[transition-state theory on r2SCAN+rVV10] a-Al2O3 (7.2 OH/nm²), reaction O-[C3H7Cl2Si]* + MoO2Cl2 → O-MoOCl2(O[C3H7Cl2Si])* at a full inhibitor layer of trichloro(propyl)silane (bound by Si(nPr)Cl3 + H* → SiC3H7Cl2* + HCl; 2.7 per nm²), less one molecule per cell,, supercell area 1.11 nm², p_gas = 10 Pa (remark: not checked against measurements; from a constrained structure, not a true saddle; one patch of a glass that a learned potential made; the product can fall back, so it assumes a further step that takes 1 s; the slab has a lower form; with estimated vibrations): log10 of net reaction events per site per second at 250 °C, disregarding competing reactions = -5.6, log10 of net reaction events per site per second at 400 °C, disregarding competing reactions = -7.5, log10 of net reaction events per site per second at 550 °C, disregarding competing reactions = -8.8
[transition-state theory on ωB97M-V//r2SCAN+rVV10] a-Si3N4 with 4.3 NH2/nm² and 4.3 NH/nm², reaction Mo(CO)6 → MoC6O6(NH2)* (in which the surface's Si-N bond parts, with what it took from the surface in brackets) at a full inhibitor layer of hexafluoroacetylacetone (enol) (bound by Hhfac + NH2* → C5HO2F6* + NH3; 1.7 per nm²), less one molecule per cell,, supercell area 1.16 nm², p_gas = 10 Pa (remark: not checked against measurements; its edge-sharing tetrahedra may be unusually reactive; one patch of a glass that a learned potential made; the slab has a lower form; with estimated vibrations): log10 of net reaction events per site per second at 150 °C, disregarding competing reactions = -13.7, log10 of net reaction events per site per second at 250 °C, disregarding competing reactions = -11.5, log10 of net reaction events per site per second at 350 °C, disregarding competing reactions = -10.3
[transition-state theory on optB88-vdW//r2SCAN+rVV10] bare W(110), reaction Hf(NMe2)4 → C8H23HfN4* + H* (by C-H scission; Hf(NMe2)4 = tetrakis(dimethylamido)hafnium) at a full inhibitor layer of benzenethiol (bound by PhSH → C6H5* + S* + ½ H2; 2.0 per nm²), 1.48 nm² cell, gas at 10 Pa (remark: not checked against measurements; a product has no bond to the surface, and might desorb; an unconfirmed saddle; assumes that the H is carried off; with estimated vibrations): log10 of net reaction events per site per second at 150 °C, disregarding competing reactions = -0.3, log10 of net reaction events per site per second at 250 °C, disregarding competing reactions = -1.5, log10 of net reaction events per site per second at 350 °C, disregarding competing reactions = -2.4
[transition-state theory on optB88-vdW//r2SCAN+rVV10] a-SiO2 (4.1 OH/nm²), reaction O-H* + RuO4 → O-RuO3(OH)* at a full inhibitor layer of HCOOH (bound by HCOOH + OH* → CHO2* + H2O; 4.1 per nm²), less one molecule per cell,, supercell area 1.45 nm², p_gas = 10 Pa (remark: not checked against measurements; one patch of a glass that a learned potential made; the product can fall back, so it assumes a further step that takes 1 s; the slab has a lower form; with estimated vibrations): log10 of net reaction events per site per second at 150 °C, disregarding competing reactions = -23.0, log10 of net reaction events per site per second at 250 °C, disregarding competing reactions = -21.0, log10 of net reaction events per site per second at 350 °C, disregarding competing reactions = -19.5
[transition-state theory on HSE06-D3(BJ)//r2SCAN+rVV10] amorphous HfO2 with 6.7 OH per nm², reaction O-H* + Hf(OtBu)4 → O-Hf(OtBu)3* + tBuOH (Hf(OtBu)4 = tetrakis(tert-butoxo)hafnium) at a full inhibitor layer of butanethiol (bound by BuSH + OH* → C4H9S* + H2O; 3.3 per nm²), less one molecule per cell,, 1.19 nm² cell, gas at 10 Pa (remark: not checked against measurements; an unconfirmed saddle; crowded by its periodic images; one patch of a glass that a learned potential made; the separated products may be too high; with estimated vibrations): log10 of net reaction events per site per second at 150 °C, disregarding competing reactions = 1.3, log10 of net reaction events per site per second at 250 °C, disregarding competing reactions = -0.2, log10 of net reaction events per site per second at 350 °C, disregarding competing reactions = -1.2
[transition-state theory on optB88-vdW//r2SCAN+rVV10] bare Cu(111) surface, reaction [C6H4N3]* + HfCp(NMe2)3 → NMe2* + [C6H4N3]Hf(C5H5)(NMe2)2* (HfCp(NMe2)3 = (cyclopentadienyl)tris(dimethylamido)hafnium) at a full inhibitor layer of benzotriazole (bound by benzotriazole → C6H4N3* + ½ H2; 4.7 per nm²), less one molecule per cell,, supercell area 1.48 nm², p_gas = 10 Pa (remark: not checked against measurements; a higher saddle may lie on the way; a surface atom is drawn up, over an unknown barrier; from a constrained structure, not a true saddle; with estimated vibrations): log10 of net reaction events per site per second at 150 °C, disregarding competing reactions = -16.9, log10 of net reaction events per site per second at 250 °C, disregarding competing reactions = -14.2, log10 of net reaction events per site per second at 350 °C, disregarding competing reactions = -13.3
[transition-state theory on rev-vdW-DF2//r2SCAN+rVV10] bare Ru(0001) surface, reaction [C6H15O3Si]* + Hf(MeCp)2Me(OMe) → Me* + [C6H15O3Si]Hf(MeCp)2(OMe)* (Hf(MeCp)2Me(OMe) = methoxo(methyl)bis(methylcyclopentadienyl)hafnium) at a full inhibitor layer of trimethoxy(propyl)silane (bound by Si(nPr)(OMe)3 → SiC6H15O3* + ½ H2; 1.9 per nm²), supercell area 1.57 nm², p_gas = 10 Pa (remark: not checked against measurements; the product can fall back, so it assumes a further step that takes 1 s; with estimated vibrations): log10 of net reaction events per site per second at 150 °C, disregarding competing reactions = -22.0, log10 of net reaction events per site per second at 250 °C, disregarding competing reactions = -19.3, log10 of net reaction events per site per second at 350 °C, disregarding competing reactions = -18.9
[transition-state theory on optB88-vdW//r2SCAN+rVV10] bare Mo(110) surface, reaction MoO2Cl2 → MoO2Cl* + Cl* at a full inhibitor layer of benzaldehyde (bound by benzaldehyde → C7H5O* + ½ H2; 2.0 per nm²), less one molecule per cell,, supercell area 1.54 nm², p_gas = 10 Pa (remark: not checked against measurements; an upper limit; with estimated vibrations): log10 of net reaction events per site per second at 250 °C, disregarding competing reactions = 4.2, log10 of net reaction events per site per second at 400 °C, disregarding competing reactions = 4.2, log10 of net reaction events per site per second at 550 °C, disregarding competing reactions = 4.1